Calculated properties

[SG4] cubic MoNb2Ti (110) (Fm-3m, #225), 9.1 Å thick layer (remark: doubtful: it includes the strain energy of another functional's geometry): specific surface energy = 2.41 J/m²